First-principles data

[HSE06 on r²SCAN geometries] Nb4N3 in #139, vacancy-mediated migration of cobalt, replacing niobium, with a niobium-site vacancy as its partner (remark: not checked against measurements; a lower path may be missing; a hybrid on so coarse a k-mesh is unreliable in a metal; activation energies built on it missed their lab check): activation energy for migration within the (001) plane = 3.83 eV
[PBEsol ΔSCF on r²SCAN+rVV10 geometries] (101)-oriented α-cristobalite SiO2 with a single-silanol surface concentration of 4.9 × 10¹⁴ cm⁻², N atom (in a molecule with no bond to the surface; bonded to 2 H and C; accepting an H bond from O, donating an H bond to O) of intact adsorbed (3-aminopropyl)triethoxysilane, adsorbed at an areal density of 0.61/nm² (remark: its lab check passed, but had no case like this): N 1s core ionization energy (relative to the vacuum level of the surface with no adsorbate, calibrated using one experimental peak) = 405.02 eV
[ωB97M-V//ωB97X-D3(BJ)] ionizing collision of an electron with a free BeF molecule yielding Be + F⁺ + 2e (remark: not checked against measurements): thermodynamic threshold (T = 0 K) = 23.11 eV
[HSE06 on r²SCAN+rVV10 geometries] polar orthorhombic ZrO2 with Ge substituting for 6.25% of the cations, fully relaxed, one Zr30Ge2O64 SQS, lowest unconstrained polarization switching pathway found for 32 f.u.: calculated band-gap energy (at the transition state) = 5.56 eV
[ωB97M-V//ωB97X-D3(BJ)] gas-phase dissociative electron attachment e⁻ + GaMe2(dmae) → GaMe(dmae)⁻ + CH3, dmae: 2-dimethylaminoethoxo (remark: not checked against measurements): thermodynamic threshold (T = 0 K) = 2.41 eV
[ωB97M-V//ωB97X-D3(BJ)] gas-phase dissociative ionization e⁻ + Hdmpd → (CH3)2CCHCCH2 + CH3⁺ + 2 e⁻, parent molecule: 2,4-dimethyl-1,3-pentadiene: thermodynamic threshold (T = 0 K) = 13.40 eV
[r²SCAN+rVV10] 180-degree domain wall on (11-20) in R3c-phase LiTaO3, Y wall at +1% equibiaxial strain transverse to P_s: mean Li bond length in the bulk-like region of a domain = 2.165 angstrom, mean Ta bond length in the bulk-like region of a domain = 1.992 angstrom, mean Li bond length at the domain wall = 2.183 angstrom, mean Ta bond length at the domain wall = 1.986 angstrom, d_mean(Li) at the domain-wall-motion transition state = 2.153 angstrom, d_mean(Ta) at the domain-wall-motion transition state = 1.986 angstrom
[HSE06] yttrium aluminum garnet (Y3Al5O12), sodium replacing yttrium, chemical potentials referenced to the elemental phases (remark: a hybrid suits this metal reservoir poorly; not checked against measurements): E_form (E_F at midgap) = 6.59 eV, energetically most favorable charge state, Fermi level halfway between VBM and CBM = -2 e, formation energy E_f of the defect with charge -1 for a Fermi level at the top of the valence band = 11.53 eV, formation energy E_f of the defect with charge -2 for a Fermi level at the top of the valence band = 12.89 eV
[transition-state theory on RPBE with PBEsol's prefactor] a single Ru adatom at an A step (with a square microfacet), with Sn in every third site of its edge, of Ru(0001) (remark: the same calculation in r2SCAN+rVV10 missed its lab check on barriers; the adatom is metastable, as it's lower once it enters or rearranges the surface; functionals disagree on its spin; the added element's arrangement is assumed): interlayer mass-transport rate per path, hopping mechanism, downward, at 25 °C = 0.029 s⁻¹, interlayer mass-transport rate per path, hopping mechanism, downward, at 100 °C = 21 s⁻¹, interlayer mass-transport rate per path, hopping mechanism, downward, at 250 °C = 37000 s⁻¹, interlayer mass-transport rate per path, hopping mechanism, downward, at 400 °C = 2.3e+06 s⁻¹
[PBEsol] H-terminated Si(100)-(2×1) (one H per dimer atom), band of the twist of CH2 bonded to C and Si (mixed with the rock of CH3 bonded to C; the lower in wavenumber of 2 such; one mode per cell) at the reacting site after the step Si-H* + Si(nPr)(OMe)3 → Si-Si(nPr)(OMe)2* + MeOH, 1.2 nm² per periodic cell (remark: not checked against measurements; the product may have lower forms): infrared intensity I_⊥ (per cell, field perpendicular to the surface plane) = 5.7 km/mol
[scalar-relativistic r²SCAN] an isolated pair of neutral Co and Re atoms, lowest electronic state found: energy of the second-lowest electron configuration found relative to the lowest at r = 1.4 Å = 0.26 eV, energy of the second-lowest electron configuration found relative to the lowest at r = 1.5 Å = 0.04 eV, energy of the second-lowest electron configuration found relative to the lowest at r = 1.6 Å = 0.35 eV, energy of the second-lowest electron configuration found relative to the lowest at r = 1.8 Å = 0.21 eV, energy of the second-lowest electron configuration found relative to the lowest at r = 2 Å = 0.75 eV
[scalar-relativistic LDA] an isolated pair of neutral Cr and Te atoms, lowest electronic state found, classical scattering by the repulsive part of the potential, by centre-of-mass energy (remark: not checked against measurements): momentum-transfer cross section at 100 eV = 4.56 Å², momentum-transfer cross section at 300 eV = 2.83 Å², momentum-transfer cross section at 1000 eV = 1.47 Å², momentum-transfer cross section at 3000 eV = 0.770 Å²
[r²SCAN+rVV10] amorphous InGaZnO4 with a surface OH density of 6.9 nm⁻², Si atom (in Cl5Si2; bonded to 2 Cl and Si, and to O of the surface) of reacted Si2Cl6 (split into Cl5Si2 (on O) and Cl (on Ga)), adsorbed at an areal density of 0.86/nm² (remark: one small patch, and a learned potential made the glass; the surface is metastable, as it has a lower form; other products may be lower): d_min(Si–Cl) = 2.05 angstrom, maximum Si–Cl bond length = 2.08 angstrom, interatomic distance between bonded Si atoms = 2.36 angstrom, Si–O bond length to the surface = 1.61 angstrom, height h above the top non-H atom of the adsorbate-free slab = 0.8 angstrom
[scalar-relativistic r²SCAN] boron–manganese neutral-atom pair in isolation, different orbitals for different spins, lowest state found: ⟨S²⟩ at 0.1 Å = 0.00, ⟨S²⟩ at 0.125 Å = 0.00, ⟨S²⟩ at 0.15 Å = 0.00, ⟨S²⟩ at 0.2 Å = 0.00, ⟨S²⟩ at 0.25 Å = 0.00, ⟨S²⟩ at 0.3 Å = 0.00
[LAK on r²SCAN geometries] Ta-substituted InGaZnO4 (R3m, 25% of the Zn sublattice, 3.1×10²¹ cm⁻³), Ga/Zn layer-ordered crystal, periodic neutral dopants on C_s sites, pristine r2SCAN cell, no SOC (remark: not checked against measurements; another form is close in energy, and other methods may prefer it; the valence band edge is ill-defined): majority-spin VB edge shift (doped − undoped), lowest split level = -1.217 eV, spectral weight w of the lowest-lying sublevel of the majority-spin valence-band edge = 10 %, energy shift on doping of the second-lowest component of the split valence band maximum in the majority-spin channel = -1.030 eV, spectral weight of the second-lowest VBM-derived level (majority spin) = 7 %, shift on doping of the third-lowest level into which the valence band edge splits (majority spin) = -0.521 eV, spectral weight of the third-lowest level into which the valence band edge splits (majority spin) = 29 %
[r2SCAN] corundum (aluminum oxide), gallium replacing aluminum next to a vacancy on the oxygen sublattice, charge 0, atom: Ga with 4 O at 1.96 to 2.23 Å, part of the defect: ground-state partial charge on gallium from Bader analysis = 0.70 e
[DD-r²SCAN] zinc-blende indium(III) phosphide in #216, hydrogen interstitial next to a hydrogen interstitial, charge-state-specific ground-state geometry: relaxation volume of the defect with charge 0 = 5.7 Å³, minimum dE_f/dε over defect orientations for biaxial tensile strain in the (001) plane, charge state 0 = -34 meV/%, largest (most positive or least negative) strain derivative of the formation energy among defect orientations, (001) biaxial tension, q = 0 = -17 meV/%, dE_f/dε for uniaxial stress ∥ [110] (ε > 0 in tension, q = 0, min. over orientations) = -17 meV/%, strain sensitivity of the defect formation energy under [110] uniaxial tensile stress, signed maximum over orientations (q = 0) = -9 meV/%
[RPBE ΔSCF on r²SCAN+rVV10 geometries] clean (100) surface of TiN, C atom (bonded to H, 2 C and Ru; one of 4 alike) of intact adsorbed tricarbonyl(1,3-cyclohexadiene)ruthenium, adsorbed at an areal density of 0.86/nm² (remark: not checked against measurements; the hole is probably overscreened in this small cell; a charge-transfer final state, so the main line may lie higher): core-level C 1s binding-energy shift (relative to C bonded to H, 2 C and Ru in gaseous Ru(chd)(CO)3, 1.43, 1.51 and 2.22 Å from its heavy neighbours, after adding the adsorbate-free surface's work function) = -2.74 eV
[B3LYP-D4/C-PCM] first transition state in the aqueous cleavage of the Si-Si bond of Si(OH)3-SiH2OH (a cluster model of silicon) by HF2⁻, 3 further explicit waters, etchant at 1 mol/L, associative path; at this point: Si-F forms and H transfer: d(Si–Si) for the bond to the leaving group = 2.330 angstrom, magnitude of the imaginary wavenumber = 116 cm-1, d(Si–F) of the forming bond = 2.206 angstrom, angle between the incoming and leaving groups at the reaction center = 73 °
[HSE06//r²SCAN+rVV10] hydroxylated monoclinic ZrO2(-111), with 4.5 bridging OH per nm², after replacing 3.0 OH per nm² by F, reaction OH(surface) + 1/2 F2(g) → F(surface) + 1/2 O2(g) + 1/2 H2(g), 1.33 nm² cell (remark: not checked against measurements): coverage-averaged reaction energy, 0 → this coverage = -0.83 eV
[LDA] monoclinic (P21/c) Hf0.5Zr0.5O2 with Y on 6.25% of the cation sites, Sc on 6.25% of the cation sites and compensating vacancies on 3.12% of the O sites, stress-free, one quasi-random Hf14Zr14Y2Sc2O62 cell: mean static relative permittivity at constant strain = 17.7, lowest principal clamped static permittivity ε^S = 15.1, median principal value of the static relative permittivity tensor, constant strain = 18.2, highest principal static k value at fixed strain = 19.9
[r2SCAN] beta-silicon nitride, nitrogen-on-silicon antisite, net spin moment: 0 μB for charge -3, 1 μB for charge -4, metastable defect configuration for charge -3 (remark: a lower electronic state was found; one charge is never the lowest (negative U); the same atoms are lower as another defect; an unsure charge correction; one vibration describes it poorly; from an extrapolated curve; such values missed their lab check): Huang–Rhys S of the final charge state -4 after a vertical transition at the geometry of charge state -3 = 60
[HSE06] β-gallium(III) oxide in #12, hydrogen replacing oxygen, 4i Wyckoff site, 3 Ga neighbours, mean distance 1.87 Å (remark: a further charge may be stable; this method missed its lab check): highest stable charge state = 1 e, lowest stable charge state = 0.00 e
[rev-vdW-DF2] surface decomposition of AlHI* to AlI* + H* on the Al termination of θ-CuAl2(001) (remark: this method puts whole depositions too far uphill): energy of reaction with all species adsorbed separately = 0.21 eV